* BeO in P63/m: r2SCAN G-modulus 106 GPa, elastic modulus 267 GPa, Poisson's ratio 0.25, density ρ 2.57 g/cc, bulk modulus −V(∂P/∂V) 180 GPa, A$_U$ 0.07 [experimental value: BeO (P63mc): shear modulus 145 GPa (ceramic, Thermalox grade, sample density 2.84 g/cm3), Poisson's ratio 0.26 (ceramic, 99.5% BeO), density 3000 kg/m³ (300 K), bulk modulus 220.1 GPa (adiabatic); BeO (phase not stated): Young's modulus 345 GPa (substrate ceramic with traces of glass)]
* tetragonal AuPtSr$_4$ in P4/mmm: r2SCAN average Bader volume per Sr atom 24.7 Å^3, average Bader volume per Pt atom 54.5 Å^3, average Bader volume per Au atom 56.7 Å^3
* triclinic CoRh$_5$Ta$_4$ in P$\bar{1}$: r2SCAN net magnetic moment μ 0.00 Bohr magnetons per atom
* orthorhombic AgAu$_2$GeSe$_4$ in I222: r²SCAN+rVV10 ε$_1$ at 633 nm 9.4, imaginary part of the dielectric function at 633 nm 2.0
* monoclinic MnNbTe$_5$ in P2$_1$/m: r²SCAN+rVV10 d$_{NN}$(Mn–Te) 2.71 Å, first-neighbor distance r(Te–Te) 2.80 Å, d$_{NN}$(Nb–Te) 2.85 Å
* monoclinic C$_{14}$H$_{12}$B$_2$F$_8$N$_2$O$_2$ in P2$_1$/c: r²SCAN+rVV10 atomic volume 9.5 Å3/atom
* monoclinic Mg$_2$Pd$_2$Pt$_3$ in C2/m: r2SCAN E$_{form}$ -0.56 eV per atom
* hexagonal MgNa$_2$Sn in P6$_3$/mmc: r2SCAN r²SCAN bandgap excluding SOC 0.16 eV
* cubic Mg$_3$Ni$_{20}$P$_6$ in Fm$\bar{3}$m: r2SCAN C$_{11}$ 296 GPa, C$_{12}$ 136 GPa, C$_{44}$ 68.2 GPa
* K9Y3Si12O32F2 in P-1: r2SCAN number of electrons in occupied 3p states per K atom 6.0, centre of gravity of the occupied K 3p states with respect to the top of the valence band -11.12 eV, number of electrons in occupied 4d states per Y atom 1.1, centre of gravity of the occupied Y 4d states with respect to the top of the valence band -2.26 eV, number of electrons in occupied 3p states per Si atom 0.9, centre of gravity of the occupied Si 3p states with respect to the top of the valence band -4.30 eV
* monoclinic BiSb$_2$Ti$_8$ in C2/m: r2SCAN principal EFG component V$_{zz}$ at the Bi site 15.7 ×10²¹ V/m², electric field gradient asymmetry η at the bismuth nucleus 0.23, unsigned quadrupole coupling constant (QCC) of Bi 160 MHz, highest NQR transition frequency for Bi 26.6 MHz, principal EFG component V$_{zz}$ at the Sb site 4.98 ×10²¹ V/m², electric field gradient asymmetry η at the antimony nucleus 0.20
* rhombohedral Cl$_8$Co$_2$CsCu in R$\bar{3}$: r²SCAN+U+rVV10 depth of the opposite-spin VBM below the overall VBM 0.13 eV, energy of the other spin channel's band edge above the conduction band minimum 2.93 eV
* Ca2SnBi6 in C2/m, 119Sn Mössbauer spectrum: r²SCAN+rVV10 Sn Mössbauer shift δ (w.r.t. CaSnO$_3$ or SnO$_2$) 2.67 mm/s, quadrupolar splitting for Sn -1.45 mm/s, principal EFG component V$_{zz}$ at the Sn site 15.4 ×10²¹ V/m², electric field gradient asymmetry η at the tin nucleus 0.95
* triclinic C$_{16}$H$_{14}$N$_2$O$_4$Zn in P$\bar{1}$: r²SCAN+rVV10 principal EFG component V$_{zz}$ at the Zn site 1.89 ×10²¹ V/m², electric field gradient asymmetry η at the zinc nucleus 0.32, unsigned quadrupole coupling constant (QCC) of Zn 5.57 MHz, highest NQR transition frequency for Zn 1.64 MHz
* CrH16C8O2Br2 in P-1: r²SCAN+rVV10 principal EFG component V$_{zz}$ at the Cr site -4.77 ×10²¹ V/m², electric field gradient asymmetry η at the chromium nucleus 0.64, unsigned quadrupole coupling constant (QCC) of Cr 17.3 MHz, highest NQR transition frequency for Cr 9.22 MHz, principal EFG component V$_{zz}$ at the O site -20.0 ×10²¹ V/m², electric field gradient asymmetry η at the oxygen nucleus 0.69
* triclinic C$_{16}$H$_{20}$CoO$_{10}$ in P$\bar{1}$: HSE06 calculated smallest direct gap 3.80 eV